## Ru (space group P6₃/mmc), freestanding (0001) thin film (t = 1.07 nm), slab of 5 atomic layers, ordered H adlayer (7.9 atoms/nm²) on the top surface
RPBE on rescaled r2SCAN geometries results
remark: not checked against measurements
adsorption energy per H atom relative to ½ H₂ (negative = bound, no ZPE): -0.47 eV

## NbAs (space group I41md), free-standing 1.18 nm thick (001) film, 8 atomic layers, unlike faces with the top one Nb-terminated, with 8.3 H atoms/nm² adsorbed in an ordered layer on the top face
r²SCAN results
remark: not checked against measurements; magnetic here, unlike the bulk, perhaps spuriously
adsorption energy per H atom relative to ½ H₂ (negative = bound, no ZPE): -0.70 eV